At the HSE06-D3(BJ)//r2SCAN+rVV10 level, the reaction [C4H12NSi]* + MoCl5 → Cl* + [C4H12NSi]MoCl4* at a full inhibitor layer of (dimethylamino)trimethylsilane (bound by SiMe3(NMe2) → SiC4H12N* + CH3*; 0.9 per nm²) on clean amorphous Al2O3 (cell footprint 1.11 nm²) (remark: not checked against measurements; from a constrained structure, not a true saddle; one patch of a glass that a learned potential made; the true top may be higher) shows an E_TS relative to the separated reactants of 0.12 eV and an activation energy from the adsorbed state of 1.76 eV.

At the rev-vdW-DF2//r2SCAN+rVV10 level, the reaction MoCl5 → MoCl4* + Cl* at a full inhibitor layer of ethanol (bound by EtOH → C2H5O* + ½ H2; 4.2 per nm²), less one molecule per cell, on bare Pt(111) surface (cell footprint 1.67 nm²) (remark: not checked against measurements; from a constrained structure, not a true saddle; the inhibitors move aside, over an unknown barrier) shows an E_TS relative to the separated reactants of -0.77 eV, an activation energy from the adsorbed state of 0.46 eV and a TS energy on the inhibited surface relative to that on the uninhibited surface, each at its best site of 1.59 eV.

At the HSE06-D3(BJ)//r2SCAN+rVV10 level, the reaction O-H* + MoCl5 → O-MoCl4* + HCl at a full inhibitor layer of HCOOH (bound by HCOOH + OH* → CHO2* + H2O; 4.1 per nm²), less one molecule per cell, on amorphous SiO2 film surface with an areal OH density of 4.1/nm² (cell footprint 1.45 nm²) (remark: not checked against measurements; one patch of a glass that a learned potential made; the slab has a lower form) shows an E_TS relative to the separated reactants of 0.88 eV, an activation energy from the adsorbed state of 1.89 eV, a TS energy on the inhibited surface relative to that on the uninhibited surface, each at its best site of 1.39 eV, a reaction energy from the separated reactants to the adsorbed products of -0.24 eV and a net reaction energy with reactants and products at infinite separation of 0.20 eV.

At the r2SCAN+rVV10 level, the reaction Ta-O + HF → Ta-F + H-O of one molecule with one Ta-O bond in Ta2O5 (amorphous) (local geometry of one bond selected for a low transition state: length 2.01 Å, Ta–O–Ta angles involving it 100° and 141°, 5 O nearest neighbours at the attacked Ta, 3 Ta at the leaving O) (remark: barely checked against measurements; a learned potential made the glass; probably about 0.2 eV too low, to judge by coupled cluster on molecules; the search is unsure in glasses with a metal; the attacked bond doesn't fully break) shows a relative TS energy ΔE_TS (w.r.t. the gas-phase reactant and guest-free glass) of -0.26 eV and a ΔE‡ relative to the molecule's lowest minimum beside the bond of 0.44 eV.

At the optB88-vdW//r2SCAN+rVV10 level, the reaction TaCl5 → TaCl4* + Cl* at a full inhibitor layer of aniline (bound by aniline → C6H6N* + ½ H2; 1.9 per nm²), less one molecule per cell, on bare Ru(0001) (1.57 nm² cell) (remark: not checked against measurements) shows an E_TS relative to the separated reactants of -3.19 eV, an activation energy from the adsorbed state of 0.33 eV, a TS energy on the inhibited surface relative to that on the uninhibited surface, each at its best site of 0.03 eV and a reaction energy from the separated reactants to the adsorbed products of -4.01 eV.

According to r2SCAN+rVV10, the reaction N-H* + HfCl4 → N-HfCl3* + HCl at a full inhibitor layer of 1,2,4-triazole (bound by triazole + NH2* → C2H2N3* + NH3; 3.4 per nm²) on amorphous Si3N4, surface groups: 4.3 NH2/nm² + 4.3 NH/nm² (cell footprint 1.16 nm²) (remark: not checked against measurements; its edge-sharing tetrahedra may be unusually reactive; one patch of a glass that a learned potential made; the slab has a lower form) has an E_TS relative to the separated reactants of 0.42 eV, an activation energy from the adsorbed state of 2.05 eV, a TS energy on the inhibited surface relative to that on the uninhibited surface, each at its best site of 1.71 eV, a reaction energy from the separated reactants to the adsorbed products of -0.10 eV and a net reaction energy with reactants and products at infinite separation of 0.26 eV.

According to rev-vdW-DF2//r2SCAN+rVV10, the reaction [C6H6N]* + Ru(tmm)(CO)3 → [C6H6N]Ru(tmm)(CO)2* + CO (Ru(tmm)(CO)3 = tricarbonyl(trimethylenemethane)ruthenium) at a full inhibitor layer of aniline (bound by aniline → C6H6N* + ½ H2; 4.5 per nm²) on clean (100)-oriented TiN surface (cell footprint 1.78 nm²) (remark: not checked against measurements; from a constrained structure, not a true saddle) has an E_TS relative to the separated reactants of 5.57 eV.

At the ωB97M-V//r2SCAN+rVV10 level, the reaction [C4H9O3P]H* + Hf(NEtMe)4 → [C4H9O3P]Hf(NEtMe)3* + HNEtMe (Hf(NEtMe)4 = tetrakis(ethylmethylamido)hafnium) at a full inhibitor layer of butylphosphonic acid (bound by BuPO3H2 + OH* → PC4H10O3* + H2O; 3.3 per nm²), less one molecule per cell, on amorphous HfO2 film surface with an areal OH density of 6.7/nm² (cell footprint 1.19 nm²) (remark: not checked against measurements; an unconfirmed saddle; one patch of a glass that a learned potential made) shows an E_TS relative to the separated reactants of -0.80 eV and an activation energy from the adsorbed state of 0.63 eV.

According to r2SCAN+rVV10, the reaction Si-O + HF → Si-F + H-O of one molecule with one Si-O bond in PSG with a cation fraction P/(P + Si) of 1/9 (model Si32P4O74) (one site chosen for a low-lying TS, d(Si–O) = 1.62 Å, ∠Si–O–Si = 132°, 4 O on the attacked Si, 2 Si on the leaving O) (remark: barely checked against measurements; the glass is a bond-switching model; probably about 0.2 eV too low, to judge by coupled cluster on molecules) has a relative TS energy ΔE_TS (w.r.t. the gas-phase reactant and guest-free glass) of 0.43 eV and a ΔE‡ relative to the molecule's lowest minimum beside the bond of 1.08 eV.

At the r2SCAN+rVV10 level, the reaction MoO2Cl2 → MoO2Cl* + Cl* at a full inhibitor layer of acetic acid (bound by AcOH → C2H3O2* + ½ H2; 6.7 per nm²), less one molecule per cell, on bare Cu(111) (1.48 nm² cell) (remark: not checked against measurements; from a constrained structure, not a true saddle; the inhibitors move aside, over an unknown barrier; the top may be a constrained point on the way into the layer) shows an E_TS relative to the separated reactants of -0.99 eV and a TS energy on the inhibited surface relative to that on the uninhibited surface, each at its best site of 0.38 eV.

According to HSE06-D3(BJ)//r2SCAN+rVV10, the reaction O-H* + MoO2Cl2 → O-MoO2Cl* + HCl at a full inhibitor layer of trimethoxy(propyl)silane (bound by Si(nPr)(OMe)3 + H* → SiC5H13O2* + CH4O; 2.3 per nm²), less one molecule per cell, on hydroxylated monoclinic ZrO2 (-111) surface with a bridging OH density of 4.5 nm⁻² (cell footprint 1.33 nm²) (remark: not checked against measurements; an unconfirmed saddle) has an E_TS relative to the separated reactants of -2.10 eV, an activation energy from the adsorbed state of 0.59 eV and a TS energy on the inhibited surface relative to that on the uninhibited surface, each at its best site of 0.23 eV.

According to HSE06-D3(BJ)//r2SCAN+rVV10, the reaction [C4H9S]* + Ru(EtCp)2 → EtCp* + [C4H9S]Ru(EtCp) (Ru(EtCp)2 = bis(ethylcyclopentadienyl)ruthenium) at a full inhibitor layer of butanethiol (bound by BuSH + OH* → C4H9S* + H2O; 5.7 per nm²) on native oxide of Co metal (wurtzite CoO(0001) model, 5.7 bridging OH groups per nm²) (cell footprint 1.40 nm²) (remark: not checked against measurements; a structure isn't fully relaxed; from a constrained structure, not a true saddle) has an E_TS relative to the separated reactants of 9.58 eV and an activation energy from the adsorbed state of 10.05 eV.